First-principles data

compound; symmetry; system; functional; remark; result
hexagonal La2O3; -; O_i–O_i, charge -1, spin 1/2, about C1 symmetry, nucleus: O with 4 La at 2.34 to 2.41 Å and 2 O at 2.41 to 2.56 Å, 2.41 Å from the atom with the most spin; DD-PBE0 on HSE06 geometries; this charge is never the stable one; "isotropic hyperfine parameter a for ¹⁷O -24.7 MHz; ¹⁷O dipolar hyperfine coupling T (A∥ = a_iso + 2T) -22.6 MHz; electric quadrupole interaction constant eQV_zz/h of O-17 -1.27 MHz; net spin within the atom's Voronoi cell 0.131 electrons"
ordered Hf0.5Zr0.5O2; No. 7; Ta_Hf–V_O, polar orthorhombic phase, Hf and Zr in alternate (001) planes, charge 0, spin 1/2, on the O site with 2 Hf and 2 Zr at a mean 2.19 Å, about C1 symmetry, nucleus: O with 2 Zr at 2.02 to 2.18 Å and 1 Hf at 2.08 Å, 3.5 Å from the atom with the most spin; r²SCAN on HSE06 geometries; in a test radical the isotropic part was over 25% off the all-electron value; "isotropic hyperfine parameter a for ¹⁷O -14.4 MHz; ¹⁷O dipolar hyperfine coupling T (A∥ = a_iso + 2T) -2.91 MHz"
o-HfO2; No. 29; Ta_Hf, charge -2, spin 1/2, about C1 symmetry, nucleus: O with 1 Ta at 2.06 Å and 2 Hf at 2.12 to 2.13 Å, 2.06 Å from the atom with the most spin; HSE06; "this charge is never the stable one; the electron may be partly the host's own"; "isotropic hyperfine parameter a for ¹⁷O -0.23 MHz; ¹⁷O dipolar hyperfine coupling T (A∥ = a_iso + 2T) -4.20 MHz; electric quadrupole interaction constant eQV_zz/h of O-17 2.35 MHz; quadrupolar asymmetry parameter ηQ 0.43; net spin within the atom's Voronoi cell 0.042 electrons; p contribution to the site's PAW-sphere spin magnetisation 0.011 electrons"
rutile GeO2; P42/mnm; Rh on Ge's site, charge 0, spin 1/2, about D2h symmetry, nucleus: O with 2 Ge at 1.88 Å and 1 Rh at 1.93 Å, 1.93 Å from the atom with the most spin, mean of 2 alike; DD-PBE0 on HSE06 geometries; -; "isotropic hyperfine parameter a for ¹⁷O -7.17 MHz; ¹⁷O dipolar hyperfine coupling T (A∥ = a_iso + 2T) -15.5 MHz; electric quadrupole interaction constant eQV_zz/h of O-17 6.80 MHz; net spin within the atom's Voronoi cell 0.086 electrons"
monoclinic ZrO2; P21/c; Co on Zr's site, charge +1, spin 2, about C1 symmetry, nucleus: O with 1 Co at 2.02 Å and 3 Zr at 2.17 to 2.51 Å, 2.02 Å from the atom with the most spin; HSE06; "a lower, rearranged state exists; the ground state is unsure"; "isotropic hyperfine parameter a for ¹⁷O -4.66 MHz; ¹⁷O dipolar hyperfine coupling T (A∥ = a_iso + 2T) -1.63 MHz; electric quadrupole interaction constant eQV_zz/h of O-17 -4.86 MHz; quadrupolar asymmetry parameter ηQ 0.34; net spin within the atom's Voronoi cell -0.015 electrons; PAW-sphere s spin population of the atom 0.002 electrons"
α-Al2O3; No. 167; substitutional vanadium impurity at the aluminum site, charge 0, spin 1, about C3 symmetry, nucleus: O with 3 Al at 1.85 to 1.99 Å and 1 V at 2.03 Å, 2.03 Å from the atom with the most spin, mean of 3 alike; HSE06; -; "isotropic hyperfine parameter a for ¹⁷O 0.31 MHz; ¹⁷O dipolar hyperfine coupling T (A∥ = a_iso + 2T) 0.83 MHz; electric quadrupole interaction constant eQV_zz/h of O-17 2.49 MHz; quadrupolar asymmetry parameter ηQ 0.37; net spin within the atom's Voronoi cell 0.014 electrons; p contribution to the site's PAW-sphere spin magnetisation -0.002 electrons"
anatase TiO2; No. 141; Cr_Ti, charge 0, spin 1, about C2v symmetry, nucleus: O with 1 Cr at 1.89 Å and 2 Ti at 1.95 to 1.99 Å, 1.89 Å from the atom with the most spin, mean of 2 alike; r²SCAN on HSE06 geometries; in a test radical the isotropic part was over 25% off the all-electron value; "isotropic hyperfine parameter a for ¹⁷O 2.96 MHz; ¹⁷O dipolar hyperfine coupling T (A∥ = a_iso + 2T) -3.09 MHz"
tetragonal SrTiO3; No. 140; Ir_Ti, charge +1, spin 1, about C1 symmetry, nucleus: O with 1 Ti at 1.94 Å, 1 Ir at 1.98 Å and 2 Sr at 2.72 to 2.74 Å, 1.98 Å from the atom with the most spin; PBEsol on HSE06 geometries; some of the distortion may be the host's own; "isotropic hyperfine parameter a for ¹⁷O -0.20 MHz; ¹⁷O dipolar hyperfine coupling T (A∥ = a_iso + 2T) -3.52 MHz; electric quadrupole interaction constant eQV_zz/h of O-17 -4.87 MHz; net spin within the atom's Voronoi cell 0.050 electrons"
magnesium oxide (MgO); No. 225; Tc_Mg, charge 0, spin 1/2, about D4h symmetry, nucleus: O with 5 Mg at 2.07 to 2.12 Å and 1 Tc at 2.15 Å, 2.15 Å from the atom with the most spin, mean of 4 alike; DD-PBE0 on HSE06 geometries; -; "isotropic hyperfine parameter a for ¹⁷O -0.97 MHz; ¹⁷O dipolar hyperfine coupling T (A∥ = a_iso + 2T) -5.75 MHz; electric quadrupole interaction constant eQV_zz/h of O-17 -2.15 MHz; net spin within the atom's Voronoi cell 0.038 electrons"
beta-Ga2O3; C2/m; C on O's site next to a vacancy of O, charge -1, spin 1/2, on the O site with 3 Ga at a mean 1.91 Å and the O site with 4 Ga at a mean 2.01 Å, about Cs symmetry, nucleus: O with 3 Ga at 1.89 to 1.93 Å, 7.4 Å from the atom with the most spin; HSE06; this charge is never the stable one; "isotropic hyperfine parameter a for ¹⁷O -3.52 MHz; ¹⁷O dipolar hyperfine coupling T (A∥ = a_iso + 2T) -0.61 MHz; electric quadrupole interaction constant eQV_zz/h of O-17 5.48 MHz; quadrupolar asymmetry parameter ηQ 0.24; net spin within the atom's Voronoi cell 0.004 electrons; p contribution to the site's PAW-sphere spin magnetisation 0.003 electrons"
HfSiO4; I41/amd; Co on Hf's site, charge -2, spin 3/2, about Cs symmetry, nucleus: O with 1 Si at 1.60 Å, 1 Co at 2.05 Å and 1 Hf at 2.16 Å, 2.05 Å from the atom with the most spin; r²SCAN on HSE06 geometries; in a test radical the isotropic part was over 25% off the all-electron value; "isotropic hyperfine parameter a for ¹⁷O -18.1 MHz; ¹⁷O dipolar hyperfine coupling T (A∥ = a_iso + 2T) -2.42 MHz"
α-quartz SiO2; No. 154; Zr_Si–K_i, charge 0, spin 1/2, about C1 symmetry, nucleus: O with 2 Si at 1.62 Å, 3.31 Å from the atom with the most spin; DD-PBE0 on HSE06 geometries; this charge is never the stable one; "isotropic hyperfine parameter a for ¹⁷O -12.8 MHz; ¹⁷O dipolar hyperfine coupling T (A∥ = a_iso + 2T) -0.78 MHz; electric quadrupole interaction constant eQV_zz/h of O-17 -5.44 MHz; net spin within the atom's Voronoi cell 0.015 electrons"